Simulation summary

| Crystal | Space group | System | Method | Remark | Formation energy [eV atom⁻¹] | expt. |
|---|---|---|---|---|---|---|
| AlTaTi$_{2}$C$_{2}$ | P6$_{3}$/mmc, hexagonal | - | PET-OMat-S (machine-learned potential) | - | -0.78 | - |
| ZnMgAs$_{2}$O$_{7}$ | C2/m, monoclinic | C2 ordering, 67% unlike pairs | SevenNet-0+D3(BJ) (machine-learned potential) | - | -1.64 | - |
| Mo$_{3}$WS$_{8}$ | Pmm2, orthorhombic | - | r2SCAN+rVV10 | doubtful: it includes the strain energy of another functional's geometry | -1.04 | - |
| ZrHfN$_{2}$ | C2/m, monoclinic | - | DFT-PBEsol | - | -1.94 | - |
| Y2PCl3 | P4/mmm | - | DFT-PBEsol | - | -1.80 | - |
| AlScN$_{2}$ | R3m, rhombohedral | - | DFT (LDA) | - | -1.71 | - |
| Hg$_{6}$PbS$_{7}$ | R3m, rhombohedral | - | PET-OMat-S (machine-learned potential) | - | -0.15 | - |
| WTa$_{3}$C$_{2}$ | P$\bar{3}$m1, trigonal | P$\bar{3}$m1 ordering, 25% unlike pairs | DFT-r2SCAN | - | -0.55 | - |
| MoAs | P6$_{3}$/mmc, hexagonal | - | DFT-PBE | - | -0.15 | - |
| Pt$_{2}$Ge | P6$_{3}$/mmc, hexagonal | - | DFT (LDA) | doubtful: it includes the strain energy of another functional's geometry | -0.19 | - |
| TiFe2C | Fm-3m | - | DFT-PBE | doubtful: it includes the strain energy of another functional's geometry | 0.53 | - |
| ScTaCl8 | P2 | - | PBE+D3(BJ) | - | -1.73 | - |
| MoKAsCl$_{2}$ | P$\bar{6}$m2, hexagonal | - | DFT-r2SCAN | doubtful: it includes the strain energy of another functional's geometry | -1.00 | - |
| LiRbClBr | R3m, rhombohedral | - | r2SCAN+D4 | - | -2.00 | - |
| Nb2CN | P4/mmm | - | PET-OMat-S (machine-learned potential) | - | -0.73 | - |
| MoCuKN$_{2}$ | P$\bar{4}$m2, tetragonal | - | DFT-PBE | - | 0.09 | - |
| ZrAl$_{2}$BaO$_{6}$ | Imm2, orthorhombic | - | DFT-PBEsol | - | -3.05 | - |
| NiCuAl | F-43m | - | PET-OMat-S (machine-learned potential) | - | -0.08 | - |
| NbTaO$_{5}$ | P2/m, monoclinic | - | DFT (LDA) | doubtful: it includes the strain energy of another functional's geometry | -3.11 | - |
| ZrSiO$_{4}$ | P2, monoclinic | - | DFT-PBEsol | - | -3.05 | ZrSiO4 (phase not stated): formation enthalpy -2033.4 kJ/mol (298 K) |
| BiZnHgCl | P3m1, trigonal | - | PET-OMat-S (machine-learned potential) | - | -0.26 | - |
| Lu$_{2}$MgS$_{4}$ thiospinel | - | initially I41/amd | DFT-PBEsol | - | -1.93 | - |
| B2NP | P-4m2 | - | DFT-PBEsol | - | -0.38 | - |
| HCrO$_{2}$ | Cmcm, orthorhombic | - | DFT-PBEsol | doubtful: it includes the strain energy of another functional's geometry | -1.64 | Cr2O3(H2O) (phase not stated): formation enthalpy -360 kcal/mol (298 K) |
| Ge$_{3}$HfSn$_{2}$S$_{9}$ | Cmmm, orthorhombic | - | DFT-PBE | doubtful: it includes the strain energy of another functional's geometry | -0.09 | - |
| Si$_{2}$CGe | R3m, rhombohedral | - | DFT-PBE | - | 0.36 | - |
| EuCuO2 | R-3m | - | DFT-PBE | - | -2.03 | - |
| rutile WO2 | P42/mnm | - | DFT-r2SCAN | doubtful: it includes the strain energy of another functional's geometry | -2.01 | WO2 (P21/c): formation enthalpy -137 kcal/mol |
| Ga2AlP3 | Cm | - | DFT-r2SCAN | doubtful: it includes the strain energy of another functional's geometry | -0.58 | - |
| Tl$_{2}$Cs$_{3}$Cl$_{5}$ | P4/mmm, tetragonal | - | DFT-PBE | - | -1.58 | - |
| ZnMgO$_{2}$ | C2/m, monoclinic | - | r2SCAN+D3(BJ) | - | -2.30 | - |
| Ni$_{3}$Pt$_{2}$Ge$_{2}$Si$_{3}$ | P3m1, trigonal | - | SCAN | doubtful: it includes the strain energy of another functional's geometry | -0.15 | - |